{"compound": "AuCu3-type ScIn3", "space_group": "Pm-3m", "method": "r2SCAN meta-GGA", "remark": "doubtful", "density of states N(E) averaged over approximately EF ± 0.2 eV [states/eV per atom]": 0.475, "⟨vF⟩ [10⁵ m/s]": 6.014}
{"compound": "Pb2SnS2Te", "space_group": "P3m1", "system": "(11-20) surface, 8.7 Å film", "method": "GGA-PBEsol", "remark": "doubtful: it includes the strain energy of another functional's geometry", "surface energy σ [J/m²]": 0.36}
{"compound": "tetragonal Co2 Pd1 Pt1 Si2", "space_group": "P-4m2", "method": "GGA-PBE", "density of states N(E) averaged over approximately EF ± 0.4 eV [states/eV per atom]": 0.525, "shear modulus (VRH average) [GPa]": 70.60, "E_VRH [GPa]": 188.2, "C11 [GPa]": 280.7, "C12 [GPa]": 176.6, "C13 [GPa]": 112.1}
{"compound": "monoclinic Rh1 Ru1(001) surface", "space_group": "C2/m", "system": "film 16.5 angstroms in thickness", "method": "rev-vdW-DF2", "WF [eV]": 5.30}
{"compound": "C16 Zr2Ni(101) surface", "space_group": "I4/mcm", "system": "film 6.1 angstroms in thickness", "method": "GGA-PBE", "average nearest-neighbor distance [Å]": 2.617, "film thickness measured between the outermost atomic centers [Å]": 4.559, "shortest interatomic distance [Å]": 2.564}
{"compound": "cubic S2 Sn1", "space_group": "Fd-3m", "method": "PBE+D3(BJ)", "average volume per atom [Å³ per atom]": 23.5}
{"compound": "orthorhombic O5 Ta2(010) surface", "space_group": "Cmmm", "system": "film 19.5 angstroms in thickness", "method": "MACE-MPA-0 (machine-learned potential)", "surface energy σ [J/m²]": 0.69}
{"compound": "WTiSe4", "space_group": "Pmma", "method": "r2SCAN+D3(BJ)", "density of states N(E) averaged over approximately EF ± 0.4 eV [states/eV per atom]": 0.432}